With PBEsol+D3(BJ), we obtain for silver chloride [P4₂/mnm, No. 136] (remark: doubtful: it includes the strain energy of another functional's geometry) a formation energy of -0.32 eV per atom. As measured, AgCl (Fm-3m) has a formation enthalpy of -127 kJ/mol (298.15 K).

With HSE06, we obtain for AgPd₅Mn₄ [P4/mmm, No. 123] (remark: not the ground state) a formation energy of -0.59 eV per atom.

With rev-vdW-DF2, we obtain for MoOI₄ [I4/m, No. 87] a formation energy of -0.91 eV per atom.

Calculations on Sr2IrPtSn4 [Amm2] with WC (remark: doubtful: it includes the strain energy of another functional's geometry) yield a formation energy of -0.68 eV per atom.